When the (001) facet of Ba₂CuP₂O₈ (C2/m, no. 12) (19.8 Å slab) is calculated with hybrid DFT (HSE06) (remark: not the ground state), the surface formation energy is 0.33 J m⁻². When the (100) surface of layered perovskite Sr2RuO4 (I4/mmm) (3.8 Å film) is calculated with DFT (r2SCAN), the surface formation energy is 1.00 J m⁻². When the (112̄0) facet of Y₂N (R3̄m, no. 166) (8.7 Å slab) is calculated with DFT (r2SCAN), the surface formation energy is 1.38 J m⁻². When the (101̄1) facet of Nb₃W₄ (R3̄m, no. 166) (7.7 Å slab) is calculated with PET-MAD-S 1.6 (machine-learned potential), the surface formation energy is 3.48 J m⁻². We ran r2SCAN+D3(BJ)-ATM on the (110) surface of SrCu3Ge2 (C2/m) (7.8 Å film) (remark: doubtful: it includes the strain energy of another functional's geometry) and found that its surface formation energy is 1.27 J m⁻². When the (010) surface of Y3Ni2Si2 (Immm) (4.1 Å film) is calculated with DFT (PBEsol), the surface formation energy is 1.53 J m⁻². We ran DFT (PBEsol) on the (010) surface of Au7Ag5 (C2/m) (4.3 Å film) and found that its surface formation energy is 1.27 J m⁻². We ran hybrid DFT (HSE06) on the (001) facet of NaCdAs (Pnma, no. 62) (12.0 Å slab) (remark: doubtful: it includes the strain energy of another functional's geometry) and found that its surface formation energy is 0.47 J m⁻². We ran DFT (PBEsol) on the (110) facet of ordered Sr₁.₅Ca₀.₅Zn (P4/mmm, no. 123) (8.2 Å slab) and found that its surface formation energy is 0.55 J m⁻². When the (110) facet of Mg₂YNi (Cmcm, no. 63) (11.1 Å slab) is calculated with DFT (r2SCAN), the surface formation energy is 1.19 J m⁻². We ran MS-B86bl on the (112̄0) facet of MnPtGe (P6̄m2, no. 187) (8.5 Å slab) (remark: doubtful: it includes the strain energy of another functional's geometry) and found that its surface formation energy is 1.36 J m⁻². When the (100) facet of Ti₂VSi₂Ge (Cmmm, no. 65) (10.6 Å slab) is calculated with DFT (r2SCAN), the surface formation energy is 1.55 J m⁻². When the (001) surface of RbNaCdO2 (C2/c) (4.8 Å film) is calculated with DFT (LDA) (remark: doubtful: it includes the strain energy of another functional's geometry), the surface formation energy is 0.52 J m⁻². We ran PET-OMAD-S (machine-learned potential) on the (101̄0) facet of ScZrN₂ (R3̄m, no. 166) (9.2 Å slab) and found that its surface formation energy is 3.13 J m⁻². We ran hybrid DFT (HSE06) on the (10-10) surface of La6IrCo (R-3) (5.9 Å film) (remark: doubtful: it includes the strain energy of another functional's geometry) and found that its surface formation energy is 0.45 J m⁻². When the (112̄0) facet of RbMoTeO₆ (P312, no. 149) (8.0 Å slab) is calculated with DFT (r2SCAN), the surface formation energy is 0.26 J m⁻². Experiment gives ZnSe (F-43m) a surface energy of 0.6 J/m² ((110) face, fracture energy, fracture experiments). When the (112̄0) facet of ZnSe (R3m, no. 160) (6.0 Å slab) is calculated with DFT (PBEsol), the surface formation energy is 0.41 J m⁻². When the (112̄0) facet of Fe₃CoNi₃ (R3m, no. 160) (3.7 Å slab) is calculated with DFT (r2SCAN), the surface formation energy is 2.34 J m⁻². When the (110) facet of VNi₅ (C2/m, no. 12) (9.4 Å slab) is calculated with DFT (PBEsol), the surface formation energy is 2.94 J m⁻². We ran DFT (r2SCAN) on the (100) facet of BaCuPS₄ (I4̄, no. 82) (16.9 Å slab) and found that its surface formation energy is 0.17 J m⁻². We ran vdW-DF2 on the (100) facet of VCr₇ (I4/mmm, no. 139) (6.0 Å slab) (remark: doubtful: it includes the strain energy of another functional's geometry) and found that its surface formation energy is 2.76 J m⁻². When the (112̄0) facet of ordered Cd₀.₆Hg₀.₄Se (R3m, no. 160) (6.5 Å slab) is calculated with DFT (r2SCAN), the surface formation energy is 0.32 J m⁻². We ran DFT (LDA) on the (110) facet of rock-salt NdN (8.8 Å slab) (remark: doubtful: it includes the strain energy of another functional's geometry) and found that its surface formation energy is 1.73 J m⁻². We ran DFT (LDA) on the (100) facet of Rh₃Al (I4/mmm, no. 139) (7.6 Å slab) (remark: doubtful: it includes the strain energy of another functional's geometry) and found that its surface formation energy is 2.83 J m⁻². We ran MACE-MPA-0 (machine-learned potential) on the (100) facet of ScRu₂Ga₂ (P4/mbm, no. 127) (7.0 Å slab) and found that its surface formation energy is 1.84 J m⁻². We ran HISS on the (112̄0) facet of ordered CdS₀.₆Te₀.₄ (R3m, no. 160) (8.6 Å slab) (remark: doubtful: it includes the strain energy of another functional's geometry) and found that its surface formation energy is 0.27 J m⁻². When the (001) surface of Ti8ZnSb2 (C2/m) (12.7 Å film) is calculated with hybrid DFT (HSE06) (remark: doubtful: it includes the strain energy of another functional's geometry), the surface formation energy is 1.59 J m⁻². We ran PET-OMAD-S (machine-learned potential) on the (110) facet of InGa₂As₃ (C222₁, no. 20) (16.5 Å slab) and found that its surface formation energy is 0.79 J m⁻². When the (110) facet of B19 WIr (3.5 Å slab) is calculated with PET-MAD-S 1.6 (machine-learned potential), the surface formation energy is 3.40 J m⁻². We ran rMS-RPBEl on the (001) facet of ordered LiTe₀.₅S₁.₅ (P2₁/c, no. 14) (11.5 Å slab) (remark: doubtful: it includes the strain energy of another functional's geometry) and found that its surface formation energy is 0.07 J m⁻². We ran PET-MAD-S 1.6 (machine-learned potential) on the (110) facet of Hf₂Pt₃Pd (P4mm, no. 99) (7.2 Å slab) and found that its surface formation energy is 1.54 J m⁻². When the (100) surface of CoPd3Ni4 (I4/mmm) (3.7 Å film) is calculated with HISS (remark: doubtful: it includes the strain energy of another functional's geometry), the surface formation energy is 1.38 J m⁻².